{"compound": "Al(CH3CH(CH2)CH3)3Cl* + RuCl(CO)3* → Al(CH3CH(CH2)CH3)2Cl* + Ru(CH3CH(CH2)CH3)Cl(CO)3* on the Al/Ru-terminated RuAl(110) surface", "method": "rev-vdW-DF2", "remark": "this method puts whole depositions too far uphill; a ligand is bound by another atom than usual", "ΔEr (each adsorbed species calculated separately) [eV]": -1.08}
{"compound": "glassy CaMgSi2O6", "system": "reaction Ca-O + HF → Ca-F + H-O of one molecule with one Ca-O bond, one site picked for a low TS, d(Ca–O) = 2.31 Å, CN(attacked Ca) = 6 O, CN(leaving O) = 1 Si + 2 Ca, angles to the bond at O = 108°, 132°", "method": "r²SCAN on r²SCAN+rVV10 geometries", "remark": "the same calculation in r2SCAN+rVV10 missed its lab check on reaction energies; a learned potential made the glass; other bonds change too; the search is unsure in glasses with a metal; the molecule falls apart with no barrier; the attacked bond doesn't fully break", "energy change on reaction, starting from the free gas and the gas-free glass (negative when favoured) [eV]": -1.53}
{"compound": "the reaction SiHCl3* → SiHCl2* + Cl* on Ni/Si-terminated NiSi(111) precovered with 8.6 CO per nm²", "system": "1.16 nm² cell", "method": "rev-vdW-DF2", "remark": "not checked against measurements; the surface itself rearranges; the layer rearranges into a higher form than its reference, and a lower one may exist", "ΔEr (each adsorbed species calculated separately) [eV]": -0.09}
{"compound": "O-transfer step from adsorbed CHC(O)O to the Ir(100) surface, CHC(O)O* → CHCO* + O*", "method": "optB88-vdW//rev-vdW-DF2", "remark": "not checked against measurements", "ΔEr (each adsorbed species calculated separately) [eV]": 0.10}
{"compound": "N2O* → N2* + O* on ethylbenzene-precovered Mo(110) (1.7 molecules/nm²)", "system": "1.75 nm² cell, PhEt: ethylbenzene", "method": "optB88-vdW//rev-vdW-DF2", "remark": "not checked against measurements; it may split as it lands; the search may have missed a lower arrangement of the layer", "ΔEr (each adsorbed species calculated separately) [eV]": -3.21}
{"compound": "α-cristobalite SiO2(101) with 4.9 single silanols per nm²", "system": "reaction O-MoCl4* + H2O2 → O-MoCl3(OOH)* + HCl (co-reactant's ligand exchange; following O-H* + MoCl5 → O-MoCl4* + HCl; the grafted Mo is bonded to one O of the surface), 1.63 nm² cell", "method": "rev-vdW-DF2//r²SCAN+rVV10", "remark": "not checked against measurements; other bonds change too", "reaction energy after desorption of the gaseous product, relative to the separated reactants [eV]": -0.06, "reaction energy ΔE, separated reactants → adsorbed products (before desorption) [eV]": -0.49, "desorption energy E_des (gaseous product) [eV]": 0.43}
{"compound": "glassy GeSe2", "system": "reaction Ge-Se + HCl → Ge-Cl + H-Se of one molecule with one Ge-Se bond, site-averaged over 3 representative bonds", "method": "PBE0-D3(BJ) on r²SCAN+rVV10 geometries", "remark": "the same calculation in r2SCAN+rVV10 missed its lab check on reaction energies; a learned potential made the glass", "energy change on reaction, starting from the free gas and the gas-free glass (negative when favoured) [eV]": 0.29}
{"compound": "the reaction AlClI2* → AlI2* + Cl* on Al-terminated D023-ZrAl3(110)", "method": "RPBE//rev-vdW-DF2", "remark": "this method puts whole depositions too far uphill", "ΔEr (each adsorbed species calculated separately) [eV]": -0.17}